formula & system & functional & remark & ⁷³Ge hyperfine principal value A_1 (ordered by increasing magnitude) [MHz] & principal HFCC A(⁷³Ge), intermediate in magnitude [MHz] & largest-magnitude principal value of the ⁷³Ge hyperfine tensor [MHz] \\
\hline
alpha-quartz germanium(IV) oxide & Y_Ge, charge 0, spin 1/2, about C1 symmetry, nucleus: Ge with 4 O at 1.70 to 1.77 Å, 4.03 Å from the atom with the most spin & HSE06 hybrid DFT & a lower, rearranged state exists; the isotropic part lacks core polarization & 1.16 & 1.35 & 1.42 \\
zinc-blende Si0.5Ge0.5 & vanadium atom occupying a silicon lattice site, an ordered alloy, charge -1, spin 1, about Td symmetry, nucleus: Ge with 3 Si at 2.38 to 2.39 Å and 1 V at 2.47 Å, 2.47 Å from the atom with the most spin, mean of 4 alike & HSE06 hybrid DFT & the isotropic part lacks core polarization & 22.8 & 22.8 & 26.7 \\
α-germanium & As_Ge-Vac_Ge, at the measured lattice, charge -2, spin 1/2, about Cs symmetry, nucleus: Ge with 4 Ge at 2.45 to 2.46 Å, 4.28 Å from the atom with the most spin, mean of 2 alike & HSE06 hybrid DFT & probably depends on the cell's size; sensitive to the k-mesh; the isotropic part lacks core polarization & -3.28 & -3.39 & -6.95 \\